Simulation summary

At the HSE06 level, a copper interstitial defect (Cu_i) in a-O66.67Si33.33 (remark: this method missed its lab check; a learned potential made the glass; HSE06 spreads holes too much in silica) shows a standard deviation over sites of the vertical level above valence band (charge +2 to +1) of 0.46 eV, a standard deviation over sites of the vertical level above valence band (charge +1 to 0) of 0.11 eV, a standard deviation over sites of the vertical level above valence band (charge 0 to +1) of 0.47 eV, a standard deviation over sites of the vertical level above valence band (charge 0 to -1) of 0.18 eV and a standard deviation over sites of the vertical level above valence band (charge -1 to 0) of 0.32 eV.
According to HSE06, a substitutional palladium impurity at the silicon site (Pd_Si) in a-N0.5714Si0.4286 (remark: this method missed its lab check in oxides; a learned potential made the glass; often inside a band) has a standard deviation over sites of the vertical level above valence band (charge -2 to -3) of 0.66 eV.